Simulation summary

| Crystal | Case | Method | Remark | Result |
|---|---|---|---|---|
| H migration (outward) at Al3Ta(110) (Al termination) | θ_H = 1.4 nm⁻², IS: lowest subsurface minimum at depth ≤ 2.15 Å, FS: lowest on-surface minimum | BEEF-vdW on rescaled rev-vdW-DF2 geometries | not checked against measurements | overall ΔE‡ (no ZPE correction) 0.27 eV |
| outward C diffusion step at the RhAl(110) surface terminated by Al and Rh | θ_C = 1.3 nm⁻², IS: lowest subsurface minimum at depth ≤ 2.15 Å, FS: lowest on-surface minimum | rev-vdW-DF2 | not checked against measurements; a lower route may have been missed | overall ΔE‡ (no ZPE correction) 0.26 eV; ZPE correction to the activation energy -0.02 eV; preexponential factor A at 300 °C 7.5e+12 s⁻¹ |
| outward diffusion of O at the Ru/Si-terminated CsCl-type RuSi(110) surface | θ_O = 1.4 nm⁻², IS: lowest subsurface minimum at depth ≤ 2.15 Å, FS: lowest on-surface minimum | BEEF-vdW on rescaled rev-vdW-DF2 geometries | not checked against measurements | overall ΔE‡ (no ZPE correction) 0.11 eV |
| outward B diffusion at Pt(111) | 2.1 B atoms/nm², from the lowest-energy site at a depth of 2.15–4.3 Å to the lowest-energy site within 2.15 Å below the surface | RPBE on rescaled rev-vdW-DF2 geometries | not checked against measurements | overall ΔE‡ (no ZPE correction) 1.29 eV |